Computed values

With r2SCAN, we obtain for LaMn3V4O12 in Im-3 a largest atomic magnetic moment of 3.61 Bohr magnetons, a volume magnetization μ_0M of 1.13 T and a magnitude of the spin polarization at the Fermi level of 100 %.

With r2SCAN+U, we obtain for manganese vanadium fluoride (MnVF5) in C2/c a largest atomic magnetic moment of 4.19 Bohr magnetons, a volume magnetization μ_0M of 0.00 T and an energy gain of the FM state over the most stable alternative spin configuration of -1 meV per magnetic atom.